First-principles data

| crystal | symmetry | system | method | remark | result |
|---|---|---|---|---|---|
| gaseous Ni(CO)4⁻ | - | doublet, anion of: tetracarbonylnickel | ωB97X-D3(BJ) | the ion is at best metastable | vibrational zero-point energy 0.797 eV |
| amorphous Al₂O₃ with 7.2×10¹⁴ OH/cm² | - | reaction Mo(CO)6 → Mo(CO)5* + CO at a full inhibitor layer of HCOOH (bound by HCOOH + OH* → CHO2* + H2O; 4.5 per nm²), in-plane cell area 1.11 nm² | rev-vdW-DF2//r2SCAN+rVV10 | not checked against measurements; from a constrained structure, not a true saddle; one patch of a glass that a learned potential made; the slab has a lower form | apparent barrier (transition state vs. separated reactants) 2.12 eV; ΔE‡ (from the adsorbed state) 2.54 eV |
| bare ruthenium(0001) | - | tricarbonyl(2,3-dimethylbutadiene)ruthenium adsorbed on a full inhibitor layer of trimethoxy(propyl)silane (bound by Si(nPr)(OMe)3 → SiC6H15O3* + ½ H2; 1.9 per nm²), in-plane cell area 1.57 nm² | r2SCAN+rVV10 | not checked against measurements | energy of molecular adsorption, with negative values meaning bound -0.56 eV |
| LiAl | Fd3̄m, cubic | chemical (antisite) disorder, LRO parameter 0.00, ordered = 1, random = 0 | DFT (PBEsol) | a cell changed shape, which a film might not allow | minimum Al–Al nearest-neighbor distance 2.64 Å; d_min(Al–Li) 2.60 Å; minimum Li–Li nearest-neighbor distance 2.65 Å |